First-principles data

TASK on r²SCAN geometries predicts that C2/m β-Ga2O3 with 4.17% Tl-for-Ga substitution (1.6×10²¹ dopants per cm³) (neutral impurity under periodic boundary conditions, site surrounded by 6 O, site-symmetry group m (Cs), cell held at the undoped r2SCAN lattice, without spin-orbit coupling) (remark: not checked against measurements) has a shift on doping of the lowest level into which the valence band edge splits of -0.162 eV, a spectral weight of the lowest level into which the valence band edge splits of 19 %, a shift on doping of the second-lowest level into which the valence band edge splits of 0.026 eV and a spectral weight of the second-lowest level into which the valence band edge splits of 72 %.
LAK on r²SCAN geometries gives C2/m β-Ga2O3 with 5.56% S-for-O substitution (3.2×10²¹ dopants per cm³) (periodic array of neutral dopants, site beside 3 Ga (1 of them tetrahedral), at the undoped r2SCAN lattice, no spin-orbit coupling) (remark: not checked against measurements; the valence band edge is ill-defined) a shift on doping of the lowest level into which the valence band edge splits of -0.261 eV, a spectral weight of the lowest level into which the valence band edge splits of 37 %, a shift on doping of the second-lowest level into which the valence band edge splits of -0.196 eV, a spectral weight of the second-lowest level into which the valence band edge splits of 11 %, a shift on doping of the third-lowest level into which the valence band edge splits of 0.607 eV and a spectral weight of the third-lowest level into which the valence band edge splits of 38 %.
LAK on r²SCAN+rVV10 geometries gives 2H-MoSe2 (P63/mmc) doped on the Mo site to Ta/(Ta + Mo) = 12.5% (2.0×10²¹ cm⁻³) (neutral dopants periodically arranged in the layered bulk, cell fixed to the undoped r2SCAN+rVV10 one, spin-orbit interaction omitted) (remark: not checked against measurements) a shift on doping of the lowest level into which the valence band edge splits (minority spin) of -0.705 eV, a spectral weight of the lowest level into which the valence band edge splits (minority spin) of 7 %, a shift on doping of the second-lowest level into which the valence band edge splits (minority spin) of 0.223 eV and a spectral weight of the second-lowest level into which the valence band edge splits (minority spin) of 90 %.
TASK on r²SCAN geometries predicts that 3C-SiC:N (F-43m, [N] = 1.5×10²¹ cm⁻³, 3.12% of Si sites) (non-SOC calculation, ordered array of charge-neutral dopants, undoped r2SCAN cell parameters, dopant point group 3m) (remark: not checked against measurements; the valence band edge is ill-defined) has a shift on doping of the lowest level into which the valence band edge splits (minority spin) of -0.662 eV, a spectral weight of the lowest level into which the valence band edge splits (minority spin) of 11 %, a shift on doping of the second-lowest level into which the valence band edge splits (minority spin) of 0.004 eV, a spectral weight of the second-lowest level into which the valence band edge splits (minority spin) of 64 %, a shift on doping of the third-lowest level into which the valence band edge splits (minority spin) of 0.624 eV and a spectral weight of the third-lowest level into which the valence band edge splits (minority spin) of 21 %.
LAK on r²SCAN geometries predicts that ZnO:Nb (P63mc, [Nb] = 2.6×10²¹ cm⁻³, 6.25% of Zn sites) (neutral dopants on a regular lattice, r2SCAN cell of the dopant-free crystal, SOC off) (remark: not checked against measurements) has a shift on doping of the lowest level into which the valence band edge splits (majority spin) of -0.556 eV, a spectral weight of the lowest level into which the valence band edge splits (majority spin) of 8 %, a shift on doping of the second-lowest level into which the valence band edge splits (majority spin) of -0.013 eV and a spectral weight of the second-lowest level into which the valence band edge splits (majority spin) of 72 %.
TASK on r²SCAN geometries predicts that heavily B-doped 4H-SiC (P6_3mc) with 6.25% substitution on the C sublattice (3.0×10²¹ cm⁻³) (neutral impurity under periodic boundary conditions, cubic-like (k) site surrounded by 4 Si, site-symmetry group 3m, cell held at the undoped r2SCAN lattice, without spin-orbit coupling) (remark: not checked against measurements; another form is close in energy, and other methods may prefer it; its carriers are neither clearly free nor bound; the valence band edge is ill-defined) has a shift on doping of the lowest level into which the valence band edge splits (minority spin) of -0.231 eV, a spectral weight of the lowest level into which the valence band edge splits (minority spin) of 52 %, a shift on doping of the second-lowest level into which the valence band edge splits (minority spin) of 0.966 eV and a spectral weight of the second-lowest level into which the valence band edge splits (minority spin) of 42 %.
TASK on r²SCAN geometries predicts that heavily Bi-doped 4H-SiC (P6_3mc) with 6.25% substitution on the C sublattice (3.0×10²¹ cm⁻³) (uncharged dopants in a regular array, each on a hexagonal site next to 4 silicon atoms, r2SCAN lattice as before doping, 3m symmetry at the dopant, SOC ignored) (remark: not checked against measurements; another form is close in energy, and other methods may prefer it; the valence band edge is ill-defined) has a shift on doping of the lowest level into which the valence band edge splits (majority spin) of -0.397 eV, a spectral weight of the lowest level into which the valence band edge splits (majority spin) of 67 %, a shift on doping of the second-lowest level into which the valence band edge splits (majority spin) of 2.337 eV and a spectral weight of the second-lowest level into which the valence band edge splits (majority spin) of 20 %.
r2SCAN meta-GGA predicts that ZnO (P63mc) with Sb on 6.25% of the Zn sites (2.6×10²¹ cm⁻³) (periodic array of neutral dopants, at the undoped r2SCAN lattice, site symmetry 1, no spin-orbit coupling) (remark: not checked against measurements; another form is close in energy, and other methods may prefer it) has a shift on doping of the lowest level into which the valence band edge splits of -0.069 eV, a spectral weight of the lowest level into which the valence band edge splits of 15 %, a shift on doping of the second-lowest level into which the valence band edge splits of 0.011 eV and a spectral weight of the second-lowest level into which the valence band edge splits of 55 %.
LAK on r²SCAN geometries gives silicon (space group Fd-3m) substitutionally doped with gallium to 9.2×10²⁰ atoms/cm³ (1.85 atomic percent) (neutral dopants on a regular lattice, r2SCAN cell of the dopant-free crystal, SOC off) (remark: not checked against measurements) a shift on doping of the lowest level into which the valence band edge splits of -0.586 eV, a spectral weight of the lowest level into which the valence band edge splits of 11 %, a shift on doping of the second-lowest level into which the valence band edge splits of 0.184 eV and a spectral weight of the second-lowest level into which the valence band edge splits of 88 %.
LAK on r²SCAN geometries gives 3C-SiC:Ga (F-43m, [Ga] = 1.5×10²¹ cm⁻³, 3.12% of Si sites) (neutral dopants on a regular lattice, r2SCAN cell of the dopant-free crystal, SOC off) (remark: not checked against measurements) a shift on doping of the lowest level into which the valence band edge splits of -0.574 eV, a spectral weight of the lowest level into which the valence band edge splits of 11 %, a shift on doping of the second-lowest level into which the valence band edge splits of 0.147 eV and a spectral weight of the second-lowest level into which the valence band edge splits of 87 %.
TASK on r²SCAN+rVV10 geometries gives P-substituted 2H-MoTe2 (P63/mmc, 2.08% of Te replaced, N_P = 5.4×10²⁰ cm⁻³) (neutral dopants periodically arranged in the layered bulk, cell fixed to the undoped r2SCAN+rVV10 one, spin-orbit interaction omitted) (remark: not checked against measurements; its carriers are neither clearly free nor bound; the valence band edge is ill-defined) a shift on doping of the lowest level into which the valence band edge splits (minority spin) of -0.185 eV, a spectral weight of the lowest level into which the valence band edge splits (minority spin) of 53 %, a shift on doping of the second-lowest level into which the valence band edge splits (minority spin) of 0.353 eV and a spectral weight of the second-lowest level into which the valence band edge splits (minority spin) of 45 %.
HSE06 on r²SCAN geometries gives 3C-SiC:Sn (F-43m, [Sn] = 3.0×10²¹ cm⁻³, 6.25% of C sites) (neutral dopants on a regular lattice, r2SCAN cell of the dopant-free crystal, SOC off) (remark: not checked against measurements; the valence band edge is ill-defined) a shift on doping of the lowest level into which the valence band edge splits of -0.642 eV, a spectral weight of the lowest level into which the valence band edge splits of 58 %, a shift on doping of the second-lowest level into which the valence band edge splits of 1.255 eV and a spectral weight of the second-lowest level into which the valence band edge splits of 35 %.
HSE06 on r²SCAN geometries gives heavily In-doped 4H-SiC (P6_3mc) with 2.78% substitution on the Si sublattice (1.3×10²¹ cm⁻³) (uncharged dopants in a regular array, each on a hexagonal site next to 4 carbon atoms, r2SCAN lattice as before doping, 3m symmetry at the dopant, SOC ignored) (remark: not checked against measurements; another form is close in energy, and other methods may prefer it; its carriers are neither clearly free nor bound; the valence band edge is ill-defined) a shift on doping of the lowest level into which the valence band edge splits (minority spin) of -0.193 eV, a spectral weight of the lowest level into which the valence band edge splits (minority spin) of 63 %, a shift on doping of the second-lowest level into which the valence band edge splits (minority spin) of 0.670 eV and a spectral weight of the second-lowest level into which the valence band edge splits (minority spin) of 33 %.
LAK on r²SCAN geometries predicts that Al-doped 3C-SiC (F-43m, 7.6×10²⁰ cm⁻³, 1.56% of Si sites substituted) (neutral dopants on a regular lattice, r2SCAN cell of the dopant-free crystal, SOC off) (remark: not checked against measurements) has a shift on doping of the lowest level into which the valence band edge splits of -0.342 eV, a spectral weight of the lowest level into which the valence band edge splits of 10 %, a shift on doping of the second-lowest level into which the valence band edge splits of 0.073 eV and a spectral weight of the second-lowest level into which the valence band edge splits of 90 %.
TASK on r²SCAN geometries gives β-Ga2O3 (C2/m) with H on 2.78% of the O sites (1.6×10²¹ cm⁻³) (periodic array of neutral dopants, site beside 3 Ga (1 of them tetrahedral), at the undoped r2SCAN lattice, site symmetry m, no spin-orbit coupling) (remark: not checked against measurements; another form is close in energy, and other methods may prefer it) a shift on doping of the lowest level into which the valence band edge splits of -0.083 eV, a spectral weight of the lowest level into which the valence band edge splits of 23 %, a shift on doping of the second-lowest level into which the valence band edge splits of -0.030 eV and a spectral weight of the second-lowest level into which the valence band edge splits of 65 %.
LAK on r²SCAN geometries gives 3C-SiC (F-43m) with As on 3.12% of the C sites (1.5×10²¹ cm⁻³) (periodic array of neutral dopants, at the undoped r2SCAN lattice, no spin-orbit coupling) (remark: not checked against measurements) a shift on doping of the lowest level into which the valence band edge splits of -0.801 eV, a spectral weight of the lowest level into which the valence band edge splits of 7 %, a shift on doping of the second-lowest level into which the valence band edge splits of 0.061 eV and a spectral weight of the second-lowest level into which the valence band edge splits of 91 %.
HSE06 on r²SCAN geometries gives 3C-SiC (F-43m) with In on 3.12% of the C sites (1.5×10²¹ cm⁻³) (periodic array of neutral dopants, at the undoped r2SCAN lattice, no spin-orbit coupling) (remark: not checked against measurements) a shift on doping of the lowest level into which the valence band edge splits (majority spin) of -0.299 eV, a spectral weight of the lowest level into which the valence band edge splits (majority spin) of 80 %, a shift on doping of the second-lowest level into which the valence band edge splits (majority spin) of 1.650 eV and a spectral weight of the second-lowest level into which the valence band edge splits (majority spin) of 15 %.
TASK on r²SCAN geometries gives Bi-doped InP (F-43m, 6.1×10²⁰ cm⁻³, 3.12% of P sites substituted) (ordered neutral dopants, r2SCAN+rVV10 lattice parameters of the pristine host, spin-orbit coupling neglected) (remark: not checked against measurements) a shift on doping of the lowest level into which the valence band edge splits of -0.593 eV, a spectral weight of the lowest level into which the valence band edge splits of 11 %, a shift on doping of the second-lowest level into which the valence band edge splits of 0.131 eV and a spectral weight of the second-lowest level into which the valence band edge splits of 88 %.
TASK on r²SCAN geometries predicts that Sb-doped 3C-SiC (F-43m, 4.5×10²⁰ cm⁻³, 0.926% of C sites substituted) (neutral dopants on a regular lattice, r2SCAN cell of the dopant-free crystal, SOC off) (remark: not checked against measurements) has a shift on doping of the lowest level into which the valence band edge splits of -0.154 eV, a spectral weight of the lowest level into which the valence band edge splits of 45 %, a shift on doping of the second-lowest level into which the valence band edge splits of 0.172 eV and a spectral weight of the second-lowest level into which the valence band edge splits of 52 %.
LAK on r²SCAN geometries predicts that 3C-SiC (F-43m) with Al on 6.25% of the C sites (3.0×10²¹ cm⁻³) (periodic array of neutral dopants, at the undoped r2SCAN lattice, no spin-orbit coupling) (remark: not checked against measurements; its carriers are neither clearly free nor bound; the valence band edge is ill-defined) has a shift on doping of the lowest level into which the valence band edge splits (majority spin) of -0.567 eV, a spectral weight of the lowest level into which the valence band edge splits (majority spin) of 61 %, a shift on doping of the second-lowest level into which the valence band edge splits (majority spin) of 1.427 eV and a spectral weight of the second-lowest level into which the valence band edge splits (majority spin) of 32 %.
LAK on r²SCAN+rVV10 geometries gives 2H-MoSe2 (P63/mmc) doped on the Se site to As/(As + Se) = 6.25% (2.0×10²¹ cm⁻³) (neutral dopants periodically arranged in the layered bulk, cell fixed to the undoped r2SCAN+rVV10 one, spin-orbit interaction omitted) (remark: not checked against measurements) a shift on doping of the lowest level into which the valence band edge splits of -0.522 eV, a spectral weight of the lowest level into which the valence band edge splits of 16 %, a shift on doping of the second-lowest level into which the valence band edge splits of 0.283 eV and a spectral weight of the second-lowest level into which the valence band edge splits of 80 %.
TASK on r²SCAN geometries gives N-doped 3C-SiC (F-43m, 7.6×10²⁰ cm⁻³, 1.56% of Si sites substituted) (non-SOC calculation, ordered array of charge-neutral dopants, undoped r2SCAN cell parameters, dopant point group 3m) (remark: not checked against measurements) a shift on doping of the lowest level into which the valence band edge splits (minority spin) of -0.208 eV, a spectral weight of the lowest level into which the valence band edge splits (minority spin) of 18 %, a shift on doping of the second-lowest level into which the valence band edge splits (minority spin) of 0.004 eV, a spectral weight of the second-lowest level into which the valence band edge splits (minority spin) of 65 %, a shift on doping of the third-lowest level into which the valence band edge splits (minority spin) of 0.573 eV and a spectral weight of the third-lowest level into which the valence band edge splits (minority spin) of 14 %.
LAK on r²SCAN geometries gives heavily doped β-Ga2O3 (C2/m) in which H occupies 1.11% of the O positions (N_H = 6.3×10²⁰ cm⁻³) (ordered array of neutral impurities, 3 nearest-neighbor Ga of which 1 tetrahedral, pure host's r2SCAN lattice, local symmetry Cs, spin-orbit coupling neglected) (remark: not checked against measurements; another form is close in energy, and other methods may prefer it) a shift on doping of the lowest level into which the valence band edge splits of -0.174 eV, a spectral weight of the lowest level into which the valence band edge splits of 7 %, a shift on doping of the second-lowest level into which the valence band edge splits of -0.006 eV and a spectral weight of the second-lowest level into which the valence band edge splits of 88 %.
LAK on r²SCAN geometries predicts that ZnO (P63mc) with Al on 6.25% of the Zn sites (2.6×10²¹ cm⁻³) (periodic array of neutral dopants, at the undoped r2SCAN lattice, no spin-orbit coupling) (remark: not checked against measurements) has a shift on doping of the lowest level into which the valence band edge splits of -0.608 eV, a spectral weight of the lowest level into which the valence band edge splits of 9 %, a shift on doping of the second-lowest level into which the valence band edge splits of -0.040 eV and a spectral weight of the second-lowest level into which the valence band edge splits of 75 %.